Re3Fe [P63/mmc] / HSE (remark: doubtful) / net magnetization: 0.52 μB per atom
Heusler TiCo2Sn / GGA-PBEsol / net magnetization: 0.50 μB per atom [experiment: saturation moment per atom 0.49 μB (full Heusler)]
tetragonal Ba2NiP2 (barium nickel phosphide) [I4/mmm, No. 139], at 2 GPa / HSE / net magnetization: 0.40 μB per atom
trigonal PdRu7Ge4 (palladium ruthenium germanide) [P-3m1, No. 164] / GGA-PBEsol / net magnetization: 0.10 μB per atom
Ba3Ni2O5 [Immm] / r²SCAN / net magnetization: 0.10 μB per atom
orthorhombic Fe2Au5Si (iron gold silicide) [Pbam, No. 55] / HSE (remark: not the ground state) / net magnetization: 0.83 μB per atom
cubic Co8Fe4AlSi3 (cobalt iron aluminum silicide) [Pm-3m, No. 221] / GGA-PBEsol / net magnetization: 1.30 μB per atom
tetragonal intermetallic Pd2NiIn [P4/mmm, No. 123] / GGA-PBEsol / net magnetization: 0.13 μB per atom
CoBi2O6 [P-31m] / r²SCAN / net magnetization: 0.34 μB per atom
orthorhombic intermetallic Co6RuNi [Pmm2, No. 25] / r²SCAN / net magnetization: 1.48 μB per atom
trigonal intermetallic RuRh4Ni5 [P3m1, No. 156] / AM05 / net magnetization: 0.38 μB per atom
DyCu2Si2 [I4/mmm], -1% uniaxial strain along [001] / MS-B86bl (remark: doubtful: the cells may be in different spin or electronic states, so their differences needn't come from the stated change) / net magnetization: 0.93 μB per atom
Y2TiPd6 [P6/mmm], on the lattice of Y2TiCu6 / mBEEF / net magnetization: 0.12 μB per atom
MnGaGe [P4/nmm] / WC / net magnetization: 0.57 μB per atom [experiment: saturation moment per atom 0.553 μB (Cu2Sb type)]
monoclinic intermetallic CoPd3In2 [Cm, No. 8] / r²SCAN / net magnetization: 0.29 μB per atom
monoclinic MoSn2S4Se2 [C2/m, No. 12] / HSE / net magnetization: 0.22 μB per atom